When orthorhombic Mg6Zn2Al (Immm) is calculated with DFT (r2SCAN), the heat of formation is -0.03 eV atom⁻¹.
We ran DFT (r2SCAN) on hexagonal CaAu9Bi2 (P63/mmc) and found that its heat of formation is -0.20 eV atom⁻¹.
We ran DFT (r2SCAN) on tetragonal Sr2PdIn8 (P4/mmm) and found that its heat of formation is -0.43 eV atom⁻¹.
When MnRuP (P21/c) is calculated with DFT (r2SCAN), the heat of formation is -0.47 eV atom⁻¹.
When triclinic MgHg2Cl6 (P-1) is calculated with r²SCAN+rVV10, the heat of formation is -1.27 eV atom⁻¹.
When rhombohedral Ca2Pd3In (R-3m) is calculated with DFT (r2SCAN), the heat of formation is -0.75 eV atom⁻¹.
When tetragonal MgInAlO4 (P4122) is calculated with DFT (r2SCAN), the heat of formation is -2.66 eV atom⁻¹.
When orthorhombic ScTi3 (Pmmn) is calculated with DFT (r2SCAN), the heat of formation is 0.07 eV atom⁻¹.
We ran r²SCAN+rVV10 on monoclinic C13H16N2O2 (Cc) and found that its heat of formation is -0.18 eV atom⁻¹.
When monoclinic LiAgRhF5 (C2/c) is calculated with DFT (r2SCAN), the heat of formation is -2.01 eV atom⁻¹.
We ran r²SCAN+rVV10 on tetragonal SrScSb (I4/mmm) and found that its heat of formation is -0.99 eV atom⁻¹.
When rhombohedral Cs4PrAc3O8 (R-3m) is calculated with DFT (r2SCAN), the heat of formation is -2.72 eV atom⁻¹.